## interstitial H in amorphous In-Ga-Zn oxide (In:Ga:Zn = 10:1:1), mean over O sites bonded to 2 In + 1 Zn
r2SCAN results
remark: a learned potential made the glass; not checked against measurements
energy relative to the average O site, charge +1: -0.34 eV

## H interstitial defect in amorphous InGaZnO₄, cooling rate = 3 K/ps, averaged over O sites coordinated by 1 In, 1 Ga and 2 Zn
r2SCAN results
remark: a learned potential made the glass; not checked against measurements
energy relative to the average O site, charge +1: 0.12 eV

## hydrogen interstitial (H_i) in a-In-Ga-Zn-O with In:Ga:Zn = 1:3:2, average of O sites with first-shell composition Ga3Zn1
r2SCAN results
remark: a learned potential made the glass; not checked against measurements
energy relative to the average O site, charge +1: 0.34 eV

## O-vacancy defect in a-In-Ga-Zn-O of metal composition In:Ga:Zn = 2:1:2 (atomic), averaged over O sites coordinated by 2 In, 1 Ga and 1 Zn
r2SCAN results
remark: a learned potential made the glass; not checked against measurements
energy relative to the average O site, charge +2: -0.10 eV